Calculated properties

r2SCAN+U gives Co2As2O5 (C2, monoclinic) a largest altermagnetic splitting of 0.29 eV, a mean altermagnetic splitting of 0.067 eV and a lead of the best altermagnetic order over the best other of 0.3 meV per magnetic atom.
DFT (r2SCAN) gives Fe2GeO5 (I4_1/amd, tetragonal) a largest altermagnetic splitting of 0.53 eV, a mean altermagnetic splitting of 0.104 eV and a lead of the best altermagnetic order over the best other of 2.1 meV per magnetic atom.